Calculated properties

Formula  Space group  Functional  Result  experiment
Li2GeO3  C2/m, No. 12  r²SCAN shifted to the HSE06 gap  RI (long-wavelength limit) 1.78; electronic contribution to the dielectric constant 3.16; refractive index at a wavelength of 589 nm 1.80; optical birefringence (λ → ∞) 0.036; birefringence at a wavelength of 589 nm 0.038; ν_d 64  Li2GeO3 (Cmc21): refractive index = 1.7 (at 589 nm)
TlPdF4  C2/c  r²SCAN shifted to the HSE06 gap  RI (long-wavelength limit) 2.14; electronic contribution to the dielectric constant 4.59; refractive index at a wavelength of 589 nm 2.70; optical birefringence (λ → ∞) 0.125; birefringence at a wavelength of 589 nm 0.664; direct absorption onset at α = 1 μm⁻¹ 1.97 eV  -
TlMnIBr2  P21/m, No. 11  r²SCAN+U+rVV10 shifted to the HSE06 gap  RI (long-wavelength limit) 2.10; electronic contribution to the dielectric constant 4.42; refractive index at a wavelength of 589 nm 2.19; optical birefringence (λ → ∞) 0.031; birefringence at a wavelength of 589 nm 0.038; ν_d 17  -
BiPaSi2O8  I-4m2  r²SCAN shifted to the HSE06 gap  RI (long-wavelength limit) 2.02; electronic contribution to the dielectric constant 4.07; refractive index at a wavelength of 589 nm 2.08; optical birefringence (λ → ∞) 0.055; birefringence at a wavelength of 589 nm 0.051; ν_d 23  -
Ba2DyWO6  C2/m  r²SCAN+U shifted to the HSE06 gap  RI (long-wavelength limit) 2.18; electronic contribution to the dielectric constant 4.77; refractive index at a wavelength of 589 nm 2.29; optical birefringence (λ → ∞) 0.012; birefringence at a wavelength of 589 nm 0.081; direct absorption onset at α = 1 μm⁻¹ 2.60 eV  -
Ca2BN2F  Pnma, No. 62  r²SCAN shifted to the HSE06 gap  RI (long-wavelength limit) 1.87; electronic contribution to the dielectric constant 3.50; refractive index at a wavelength of 589 nm 1.92; optical birefringence (λ → ∞) 0.191; birefringence at a wavelength of 589 nm 0.219; ν_d 27  -
Fr4USe4  I-42m  r²SCAN+rVV10 shifted to the HSE06 gap  RI (long-wavelength limit) 1.91; electronic contribution to the dielectric constant 3.66; refractive index at a wavelength of 589 nm 1.97; optical birefringence (λ → ∞) 0.015; birefringence at a wavelength of 589 nm 0.017; ν_d 20  -
AcMnAsO6  P312, No. 149  r²SCAN+U shifted to the HSE06 gap  RI (long-wavelength limit) 2.05; electronic contribution to the dielectric constant 4.19; refractive index at a wavelength of 589 nm 2.11; optical birefringence (λ → ∞) 0.077; birefringence at a wavelength of 589 nm 0.094; ν_d 24  -
NaScTe2  R-3m, No. 166  r²SCAN+rVV10 shifted to the HSE06 gap  RI (long-wavelength limit) 2.76; electronic contribution to the dielectric constant 7.61; refractive index at a wavelength of 589 nm 3.44; optical birefringence (λ → ∞) 0.279; birefringence at a wavelength of 589 nm 0.841; direct absorption onset at α = 1 μm⁻¹ 2.15 eV  -
hexagonal LaBr3  P63/m  r²SCAN+rVV10 shifted to the HSE06 gap  RI (long-wavelength limit) 2.02; electronic contribution to the dielectric constant 4.09; refractive index at a wavelength of 589 nm 2.08; optical birefringence (λ → ∞) 0.047; birefringence at a wavelength of 589 nm 0.052; ν_d 27  LaBr3 (P63/m): refractive index = 2.05 (Ce-doped)
Cs3CuTeS9  Cmce, No. 64  r²SCAN+rVV10 shifted to the HSE06 gap  RI (long-wavelength limit) 2.20; electronic contribution to the dielectric constant 4.83; refractive index at a wavelength of 589 nm 2.36; optical birefringence (λ → ∞) 0.306; birefringence at a wavelength of 589 nm 0.381; direct absorption onset at α = 1 μm⁻¹ 2.48 eV  -
AgAuCl2  C2/m, No. 12  r²SCAN+rVV10 shifted to the HSE06 gap  RI (long-wavelength limit) 2.14; electronic contribution to the dielectric constant 4.59; refractive index at a wavelength of 589 nm 2.21; optical birefringence (λ → ∞) 0.213; birefringence at a wavelength of 589 nm 0.231; ν_d 21  -
Ca5Se4S  Immm, No. 71  r²SCAN+rVV10 shifted to the HSE06 gap  RI (long-wavelength limit) 2.23; electronic contribution to the dielectric constant 4.96; refractive index at a wavelength of 589 nm 2.33; optical birefringence (λ → ∞) 0.001; birefringence at a wavelength of 589 nm 0.002; ν_d 16  -
cubic double perovskite Sr2CrTaO6  -  r²SCAN+U shifted to the HSE06 gap  RI (long-wavelength limit) 2.09; electronic contribution to the dielectric constant 4.35; refractive index at a wavelength of 589 nm 2.14; ν_d 31; direct absorption onset at α = 1 μm⁻¹ 4.89 eV; calculated optical absorption onset relative to E_g 1.09 eV  -
CsAsO3  P21/c, No. 14  r²SCAN shifted to the HSE06 gap  RI (long-wavelength limit) 1.64; electronic contribution to the dielectric constant 2.69; refractive index at a wavelength of 589 nm 1.66; optical birefringence (λ → ∞) 0.031; birefringence at a wavelength of 589 nm 0.031; ν_d 50  -
Cs3MnF5  I4/mcm, No. 140  r²SCAN+U shifted to the HSE06 gap  RI (long-wavelength limit) 1.52; electronic contribution to the dielectric constant 2.30; refractive index at a wavelength of 589 nm 1.53; optical birefringence (λ → ∞) 0.002; birefringence at a wavelength of 589 nm 0.003; ν_d 72  -